Compound & Space group & Theory & Volume-normalised absorption cross-section of a small spherical particle in water over 400–700 nm [μm²/μm³] & Volume-normalised absorption cross-section of a small spherical particle in water over 700–1350 nm [μm²/μm³] \\
\hline
orthorhombic TmMnGe & Pnma & r²SCAN & 15 & 5.3 \\
tetragonal Mg4Ga5Sn & P4/mmm & r²SCAN & 5.7 & 1.1 \\
cubic TiVMo2 & F-43m & r²SCAN & 10 & 4.4 \\
tetragonal La2Cu3Ga5 & P-4m2 & r²SCAN & 14 & 4.6 \\
NbS & Cm & r²SCAN & 11 & 3.1 \\
orthorhombic Mn4Co3Ru & Pmmm & r²SCAN & 9.3 & 6.4 \\
hexagonal Y2CuGa2Ge & P-6m2 & r²SCAN & 17 & 7.3 \\
cubic PtAsS & P213 & r²SCAN & 11 & 11 \\
SrMgPd2Ga & I-4m2 & r²SCAN & 30 & 3.9 \\
La6RhIr2Pt & R3 & r²SCAN & 15 & 6.5 \\
cubic ZrRhIrIn & F-43m & r²SCAN & 11 & 5.9 \\
tetragonal ScRhPt6 & P4/mmm & r²SCAN & 11 & 3.8 \\